DFT results

Na3SrCrW2ReO12 in P2/c was studied in r2SCAN+U, where its magnetization allowing for noncollinear spins equals 0.07 T and its net magnetic moment per magnetic atom with unconstrained spin directions equals 0.71 μB.

Within r2SCAN meta-GGA, BiCr2O5 in P212121 is found to have a magnetization allowing for noncollinear spins of 0.00 T and a net magnetic moment per magnetic atom with unconstrained spin directions of 0.00 μB.

Within r2SCAN meta-GGA, Mn₃Pd intermetallic in P-4m2 is found to have a magnetization allowing for noncollinear spins of 0.00 T and an energy of the FM state above the lowest magnetic order (collinear or noncollinear) of 245 meV per magnetic atom.

FeOF in P63/mmc was studied in r2SCAN+U, where its magnetization allowing for noncollinear spins equals 0.00 T and its net magnetic moment per magnetic atom with unconstrained spin directions equals 0.00 μB.